crystal & symmetry & method & result \\
\hline
Cs3Bi3SnS8 & R-3m & r2SCAN+rVV10 & occupation n_5p per Cs atom 6.0; normalized first moment of the occupied Cs 5p projected density of states about the VBM -8.25 eV; occupation n_6s per Bi atom 2.0; normalized first moment of the occupied Bi 6s projected density of states about the VBM -9.54 eV; occupation n_6p per Bi atom 2.1; occupation n_5s per Sn atom 1.2 \\
Pd6PtCu2 & P42/mnm & r2SCAN meta-GGA & occupation n_4d per Pd atom 9.3; occupied Pd 4d band centre relative to E$_{F}$ -2.64 eV; occupation n_5d per Pt atom 9.0; occupied Pt 5d band centre relative to E$_{F}$ -3.03 eV; occupation n_3d per Cu atom 9.8; occupied Cu 3d band centre relative to E$_{F}$ -2.02 eV \\
Ru$_{2}$InBa$_{3}$O$_{9}$ & #164 & r2SCAN meta-GGA & occupation n_5p per Ba atom 5.9; occupied Ba 5p band centre relative to E$_{F}$ -11.80 eV; occupation n_5s per In atom 0.5; occupied In 5s band centre relative to E$_{F}$ -7.45 eV; occupation n_5p per In atom 0.7; occupied In 5p band centre relative to E$_{F}$ -5.32 eV \\
Pt$_{2}$RhMgB & #123 & r2SCAN meta-GGA & occupation n_4d per Rh atom 8.5; occupied Rh 4d band centre relative to E$_{F}$ -2.44 eV; occupation n_5d per Pt atom 9.0; occupied Pt 5d band centre relative to E$_{F}$ -3.69 eV; occupation n_2p per B atom 2.6; occupied B 2p band centre relative to E$_{F}$ -5.50 eV \\
In$_{4}$Pd$_{15}$V & #123 & r2SCAN meta-GGA & occupation n_5p per In atom 1.9; occupied In 5p band centre relative to E$_{F}$ -3.64 eV \\
CuP$_{2}$O$_{6}$ & #15 & r2SCAN+U & occupation n_3d per Cu atom 9.1; normalized first moment of the occupied Cu 3d projected density of states about the VBM -2.70 eV; occupation n_3p per P atom 1.1; normalized first moment of the occupied P 3p projected density of states about the VBM -5.68 eV; occupation n_2p per O atom 5.0; normalized first moment of the occupied O 2p projected density of states about the VBM -2.97 eV \\
Cs$_{5}$Sb$_{2}$Br$_{2}$ & #64 & r2SCAN+rVV10 & occupation n_5p per Cs atom 6.0; normalized first moment of the occupied Cs 5p projected density of states about the VBM -9.77 eV; occupation n_5s per Sb atom 1.8; normalized first moment of the occupied Sb 5s projected density of states about the VBM -8.19 eV; occupation n_5p per Sb atom 4.1; normalized first moment of the occupied Sb 5p projected density of states about the VBM -1.27 eV \\
CeNa$_{3}$Sb$_{3}$Se$_{8}$ & #166 & r2SCAN+rVV10 & occupation n_4p per Se atom 4.7; normalized first moment of the occupied Se 4p projected density of states about the VBM -2.12 eV \\
Al$_{2}$ZnTe$_{4}$ & #227 & r2SCAN+rVV10 & occupation n_3d per Zn atom 10; normalized first moment of the occupied Zn 3d projected density of states about the VBM -7.11 eV; occupation n_3p per Al atom 1.9; occupation n_5s per Te atom 1.7; normalized first moment of the occupied Te 5s projected density of states about the VBM -10.96 eV; occupation n_5p per Te atom 4.5 \\
AlIn$_{3}$La$_{3}$ & #12 & r2SCAN meta-GGA & occupation n_5p per In atom 2.2; occupied In 5p band centre relative to E$_{F}$ -1.67 eV; occupation n_3p per Al atom 2.1; occupied Al 3p band centre relative to E$_{F}$ -2.46 eV \\
La$_{5}$Sb$_{4}$As & #139 & r2SCAN+rVV10 & occupation n_5d per La atom 1.9; occupation n_4f per La atom 0.2; occupied La 4f band centre relative to E$_{F}$ -1.17 eV; occupation n_5s per Sb atom 1.5; occupied Sb 5s band centre relative to E$_{F}$ -8.42 eV; occupation n_5p per Sb atom 3.8 \\
La11Co4Ge6 & C2/m & r2SCAN meta-GGA & occupation n_5d per La atom 2.1; occupied La 5d band centre relative to E$_{F}$ -1.69 eV; occupation n_4f per La atom 0.2; occupied La 4f band centre relative to E$_{F}$ -1.21 eV; occupation n_3d per Co atom 7.8; occupied Co 3d band centre relative to E$_{F}$ -2.02 eV \\
LaMg9Zn2 & I41/amd & r2SCAN meta-GGA & occupation n_5d per La atom 3.0; occupied La 5d band centre relative to E$_{F}$ -1.35 eV; occupation n_4f per La atom 0.1; occupied La 4f band centre relative to E$_{F}$ -0.91 eV; occupation n_3d per Zn atom 10; occupied Zn 3d band centre relative to E$_{F}$ -7.53 eV \\
In$_{2}$Ti$_{5}$Sb & #139 & r2SCAN meta-GGA & occupation n_5s per Sb atom 1.5; occupied Sb 5s band centre relative to E$_{F}$ -10.64 eV; occupation n_5p per Sb atom 3.7; occupied Sb 5p band centre relative to E$_{F}$ -4.13 eV \\
Pd$_{8}$Mn$_{2}$Sb & #12 & r2SCAN meta-GGA & occupation n_5p per Sb atom 3.2; occupied Sb 5p band centre relative to E$_{F}$ -4.70 eV \\
LaMgPd4Ga2 & R-3m & r2SCAN meta-GGA & occupation n_4s per Ga atom 1.2; occupied Ga 4s band centre relative to E$_{F}$ -6.89 eV; occupation n_4p per Ga atom 2.3; occupied Ga 4p band centre relative to E$_{F}$ -3.14 eV \\